Simulation summary

| Crystal | Space group | System | Functional | Remark | Result |
|---|---|---|---|---|---|
| MnCo5Pt2 | I4/mmm | - | DFT-HSE06 | - | net spin moment 1.86 μ_B/atom |
| NaBaTa2O6 | P4/mmm | - | WC | - | computed energy band gap 0.00 eV |
| PbMg3TeSSe2 | Cm | - | HSEsol | - | computed Eg^dir 2.838 eV |
| B4P3N | Imm2 | biaxial ε∥ = +3%, (010) plane | rVV10 | - | atomic volume 15.9 Å³/atom |
| SrPtWO6 | P312 | - | MN15-L | - | computed energy band gap 2.48 eV |
| TiMoAu | P4/nmm | - | DFT (LDA) | - | density of states N(E) averaged over approximately EF ± 0.2 eV 0.530 states/eV per atom |
| CaSc2Cu3 | P4/mmm | - | DFT-PBEsol | without LO-TO splitting | highest phonon wavenumber at q = 0 (without LO–TO splitting) 231 cm⁻¹ |
| WC-type TaN | - | biaxial ε∥ = -1.5%, (10-10) plane | PET-MAD-S 1.6 (machine-learned potential) | without LO-TO splitting | highest phonon wavenumber at q = 0 (without LO–TO splitting) 537 cm⁻¹ |
| Al4N3P | P-43m | - | DFT-PBEsol | - | empirical Vickers hardness estimate 12.47 GPa; longitudinal wave velocity of the polycrystalline aggregate 9.449 km/s; shear sound speed (polycrystalline) 5.268 km/s; Debye temperature from elastic constants 750.0 K |
| ordered Mg0.5Cd0.5Te | R3m | - | DFT-PBEsol | without LO-TO splitting | highest phonon wavenumber at q = 0 (without LO–TO splitting) 251 cm⁻¹ |
| AuNO3 | R-3c | - | DFT-PBEsol | - | formation energy from the elements 0.01 eV atom⁻¹ |
| SbRh3 | Pm-3m | with the lattice vectors of VRh3 | DFT-PBEsol | - | bulk resistivity at room temperature 11.5 μΩ·cm |